ordered AuAlSe1.5S0.5 in Pm; r2SCAN+D3(BJ); formation enthalpy -0.68 eV/atom
ordered Cd0.6Zn0.4Te in I-4m2; PBEsol; bulk modulus 45 GPa